Calculated properties

HSE06 run on ZnSe (zinc selenide), C dopant on a Se site (C_Se), in the q = -2 charge state finished: distance between C and its 4 nearest Zn neighbours = 1.96 Å, C–Zn stretching force constant for the 4 nearest Zn neighbors = 9.5 eV/Å²